Task: estimate the r2SCAN result for Al on Si's site next to a vacancy of Si in 4H-SiC (space group P63mc) (on the hexagonal site of Si and the quasi-cubic site of Si, net spin 3 μB at charge -2 and 2 μB at charge -3) (remark: the spin is unsure; the pair isn't bound at some charges; such energies were too low in their lab check).
Answer: E_abs for electron photoemission to the conduction band from q = -3 (vertical) 0.58 eV and vertical optical emission energy, defect to valence band, charge -3 before capture 2.03 eV

Q: What does HSE06 give for a Ni-for-Ti substitution (Ni_Ti) in rutile (titanium dioxide) (spin state with total moment 1 μB for defect charge -1 and 2 μB for defect charge -2) (remark: depends on the cell's size; the host also self-traps holes; such energies were too low in their lab check)?
A: The optical ionization energy (vertical) for hole detrapping from charge -1 is 2.03 eV.

Task: estimate the r2SCAN result for the vacancy–Hf complex (Vac_O–Hf_Ga) in beta-gallium(III) oxide (6 O around the Ga site (mean 2.00 Å) and 3 Ga around the O site (mean 1.87 Å), M = 1 μ_B for charge +2, 0 μ_B for charge +1, charge +2 in its metastable form) (remark: one charge is never the lowest (negative U); the pair isn't bound at some charges; the host also self-traps holes; such energies were too low in their lab check).
Answer: optical ionization energy (vertical) for hole detrapping from charge +2 2.02 eV

Q: What does HISS give for vanadium (V, which isn't a vacancy) on Si's site in Si2N2O (space group Cmc21) (net spin 2 μB at charge -1 and 3 μB at charge -2) (remark: such values missed their lab check)?
A: The E_abs for electron photoemission to the conduction band from q = -2 (vertical) is 1.99 eV and the vertical optical emission energy, defect to valence band, charge -2 before capture is 5.44 eV.

Q: What does r2SCAN give for a Se-for-O substitution (Se_O) in monoclinic zirconium dioxide (3-coordinate O site, mean O–Zr bond length 2.09 Å, spin-only moments 1 μB (charge +3) and 0 μB (charge +2)) (remark: it has rearranged away from the named sites; one charge is never the lowest (negative U); the host also self-traps holes; such energies were too low in their lab check)?
A: The optical ionization energy (vertical) for hole detrapping from charge +3 is 1.64 eV.

Q: What does r2SCAN give for a W-for-Hf substitution (W_Hf) in o-hafnia (space group Pca21, No. 29) (spin state with total moment 0 μB for defect charge -4 and 1 μB for defect charge -5) (remark: one charge is never the lowest (negative U); an unsure charge correction; one charge would lose its carrier to a band; such energies were too low in their lab check)?
A: The E_abs for electron photoemission to the conduction band from q = -5 (vertical) is 0.85 eV and the vertical optical emission energy, defect to valence band, charge -5 before capture is 4.09 eV.

Task: estimate the DD-r2SCAN result for the H–Al complex (H_i–Al_C) in carbon (space group Fd-3m, No. 227) (spin state with total moment 0 μB for defect charge 0 and 1 μB for defect charge -1) (remark: the pair isn't bound at some charges; such values missed their lab check).
Answer: E_abs for electron photoemission to the conduction band from q = -1 (vertical) 2.98 eV and vertical optical emission energy, defect to valence band, charge -1 before capture 2.60 eV

Task: estimate the DD-r2SCAN result for a Rh-for-Hf substitution (Rh_Hf) in HZO (space group Pc, No. 7) (μ_tot(q = -3) = 0 μB, μ_tot(q = -4) = 1 μB, q = -3 in a metastable atomic configuration) (remark: it has rearranged away from the named sites; a lower electronic state was found; one charge is never the lowest (negative U); such values missed their lab check).
Answer: E_abs for electron photoemission to the conduction band from q = -4 (vertical) 2.84 eV